DFT results

At the HSE06 hybrid DFT level, the F_{O}-Vac_{O} associate in cubic Y2O3 (remark: F_O–v_O(-1) has rearranged away from the named sites) shows a complex binding energy (F_{O}′ + Vac_{O}× -> (F_{O}–Vac_{O})′, positive = bound) of 0.05 eV.

According to r²SCAN+rVV10 with HSE06 band edges, Nb on Hf's site in HfS2 in P63/mmc (in the growth that favours it most) has a midgap formation energy of 0.76 eV.

According to HSE06 hybrid DFT, a (101) slab of T-CuLa2O4 in I4/mmm, #139 (O-terminated, with La beneath, from the bulk band edges) has an ionization energy of 4.5 eV.

According to r²SCAN with HSE06 band edges, Co_{Ti} in tetragonal TiPbO3 has a number of singly occupied orbitals in the +1 charge state of 2, a number of singly occupied orbitals in the 0 charge state of 5, a number of singly occupied orbitals in the -1 charge state of 4 and a number of singly occupied orbitals in the -2 charge state of 3.

According to r2SCAN meta-GGA, a (110) slab of scandium titanium rhodium boride (Sc2TiRh5B2) in P4/mbm, #127 (B-terminated, with 2 Rh (out of ScRh2) and 2 Ti beneath and, on the other side, terminated by Sc (out of ScRh2), with 2 Rh, Sc2Rh2B2, 2 Rh, B, ScRh2 and 2 Ti beneath) has a mean surface excess energy per unit area of 2.55 J m-2 and an average tensile surface stress (τ_11 + τ_22)/2 of 2.7 N/m.

According to r2SCAN meta-GGA, calcium scandium sulfide (CaSc2S4) in Pnma, #62 has a formation enthalpy of -2.3 eV atom⁻¹.

At the r²SCAN with HSE06 band edges level, Li on Sr's site in LiSr2(CN2)Br3 in Fd-3m (remark: further charges may be stable) shows a ZPL of the conduction-band-to-defect transition (initial charge state 0) of 4.11 eV, a lattice reorganization energy λ (e⁻ capture, initial q = 0) of 0.88 eV, a ⟨ħω⟩ (e⁻ capture, initial q = 0) of 49 meV, a Huang–Rhys factor S (lower bound, electron capture, q = 0) of 18.1, a classical barrier for nonradiative electron capture in the 0 charge state of 2.96 eV and an emission peak energy for radiative electron capture in charge state 0 of 3.23 eV.

At the HSE06 hybrid DFT level, LuO2H2Cl in P2_1/m, #11 shows a calculated E_g (monolayer) of 5.73 eV.

According to r²SCAN with HSE06 band edges, Mg on Si's site in alpha-Si3N4 in P31c (site 6c at 0.09 0.83 0.29, in the growth that favours it most) (remark: further charges may be stable) has a defect formation energy at the valence band maximum (q = -1) of 6.17 eV and a defect formation energy at the valence band maximum (q = -2) of 8.08 eV.

At the r²SCAN+rVV10 level, UOBr2 in Cm, #8 shows a U-site μ_spin magnitude (incl. SOC) of 1.54 μB and a total spin magnetic moment with spin-orbit coupling of 1.87 μB per formula unit.

According to r2SCAN meta-GGA, a (001) slab of zinc vanadium oxide (Zn2V2O7) in P-1, #2 (terminated by 2 O, with Zn beneath, from the bulk band edges) has an E_vac − E_CBM of 5.0 eV.

At the r2SCAN meta-GGA level, a (101) slab of Ni-Mn-Ga compound Ni2MnGa in I4/mmm, #139 (Ni-terminated, with Ga beneath) shows a work function φ of 4.3 eV.

At the r²SCAN with HSE06 band edges level, Mo_{Sb} in SbO2F in Cc, #9 (remark: further charges may be stable) shows an E_ZPL (hole capture, initial charge 0) of 2.73 eV, a Franck–Condon shift for hole capture at charge 0 of 0.98 eV, a mean energy of the phonons coupled to hole capture by a centre of charge 0 of 86 meV, a lower bound on the HR factor for hole capture at charge 0 of 11.4, a classical activation barrier to radiationless hole capture at a centre of charge 0 of 0.78 eV and an emission maximum assuming radiative hole capture by a center of charge 0 of 1.75 eV.

According to r²SCAN with HSE06 band edges, Tm_{Cd} in copper cadmium gallium sulfide (CuCdGaS3) in Cm, #8 (in the growth that favours it most) has a defect formation energy at the valence band maximum (q = +1) of 0.56 eV, a defect formation energy at the valence band maximum (q = 0) of 1.95 eV and a defect formation energy at the valence band maximum (q = -1) of 3.93 eV.

At the HSE06 hybrid DFT level, a random alloy of CuGaTe1.5Se0.5 in I-42d shows a calculated electronic band gap of 1.2 eV.

At the r2SCAN meta-GGA level, a (10-1) slab of Na2MnN4H8 in P2_1/c, #14 (H-terminated, with H and Mn beneath) shows a displacement of surface hydrogen atoms away from the middle of the slab of 0.22 Å.

According to r²SCAN+rVV10 with HSE06 band edges, H_{i} in strontium calcium bismuth nitride (SrCa2BiN) in P4/mmm, #123 (remark: further charges may be stable) has a (+/-) charge transition level above the VBM of 0.75 eV and a (+/-) charge transition level below the CBM of 0.08 eV.

At the r2SCAN meta-GGA level, a (101) slab of Sc-Mg-In compound Sc3MgIn4 in I4/mmm, #139 (In-terminated, with Sc, In, Sc, In and Sc beneath) shows a work function φ of 4.2 eV.

At the r²SCAN+U level, a (11-1) slab of WPO4F in C2/c, #15 (O-terminated, with P beneath) shows a m_loc of the uppermost W sites of 0.87 μB.

According to r²SCAN+rVV10 with HSE06 band edges, Vac_{Se} in Ba2AsSe3Br in Pnma, #62 (site 8d at 0.21 0.0 0.42, in the growth that favours it most) (remark: further charges may be stable) has a defect formation energy at the valence band maximum (q = +2) of -0.28 eV, a defect formation energy at the valence band maximum (q = +1) of 0.31 eV and a defect formation energy at the valence band maximum (q = 0) of 1.24 eV.

At the r2SCAN meta-GGA level, a self-trapped hole in B6P in R-3m (remark: no self-trapped carrier was found) shows an E_trap of 0.00 eV.

According to r²SCAN+rVV10 with HSE06 band edges, Vac_{Ga} in defect chalcopyrite Ga2ZnTe4 in I-4, #82 (site 2b at 0 0 0.5) has a (2-/3-) charge transition level above the VBM of 1.22 eV and a (2-/3-) charge transition level below the CBM of 0.59 eV.

At the r2SCAN meta-GGA level, a (001) slab of hafnium cobalt silicide (HfCoSi) in Pnma, #62 (Hf-terminated, with Si beneath) shows a m_loc of the uppermost Co sites of 1.24 μB.

According to r2SCAN meta-GGA, a (011) slab of Nb-Mo-Ru compound Nb4Mo3Ru in Pmmm, #47 (terminated by a half layer of NbRu, with NbMo beneath) has an isotropic part of the surface stress tensor (positive for tension) of 2.4 N/m.